Simulation summary

* Br1 La1 Te1 in P4/nmm: HSE calculated electronic band gap 1.1 eV
* ZnMnF4 in I41md: r2SCAN+U+rVV10 largest atom-resolved magnetic moment 4.21 μB, magnetisation μ_0M 0.00 T, energy advantage of parallel spin alignment over the best alternative arrangement -10 meV per magnetic atom
* Cs1 Rb1 in Fm-3m: GGA-PBE E_f 0.1 eV per atom
* CrAsO4 in Cmcm, double counting: following, kelvin: 600: PBEsol+DMFT at 600 K, paramagnetic paramagnetic DFT+DMFT gap 2.6 eV, DMFT long-time local moment along one axis in the paramagnetic state, maximum over sites 2.9 μB, max. local √⟨m_z²⟩ (DMFT) 3.07 μB
* Cr2 N5 Sr2 in C2/c: r²SCAN total magnetic moment per atom 0.0 Bohr magnetons per atom
* Cs3 O4 V1 in P2_13, no spin: r2SCAN+U density ρ 4.59 g/cm^3
* Na13 Ni7 O20 in P1: r2SCAN+U E_f -1.3 eV per atom
* MgMn3Sn2 in P4mm: r²SCAN E_f -0.1 eV per atom
* Cl3 Nb1 Se1 in P2/c: r2SCAN+rVV10 E_f -1.4 eV per atom
* half-Heusler HfCoBi in F-43m: r²SCAN total magnetic moment per atom 0.0 Bohr magnetons per atom
* Cu1 Mn2 N1 Te1 in P4/mmm: r²SCAN spin polarisation of the current along its most favourable direction 0.0 %, largest altermagnetic band splitting 0.00 eV, mean altermagnetic spin-splitting energy ⟨ΔE⟩ 0.000 eV, energy by which the lowest altermagnetic ordering is favored over its best non-AM competitor -80.8 meV per magnetic atom
* Ba1 Li2 P2 Sr1 in P-3m1: r²SCAN cell volume per atom 24 Å3/atom